orthorhombic Ta2TiNbO8 [Imm2] by PET-OMat-S (machine-learned potential) → lowest optical phonon at the zone centre (negative if imaginary) 48.99 cm⁻¹
rhombohedral LuGaAl2O6 [R3], -1.2% biaxial strain in the (10-10) plane by PBE → mean electron effective mass 0.36 electron masses
La4Y2O9 [C2/m] by r2SCAN → volume 15.4 Å³ per atom
tetragonal HfSeN2S [I-4m2] by LDA → density of states within about 0.2 eV of the Fermi level 0.530 states/eV per atom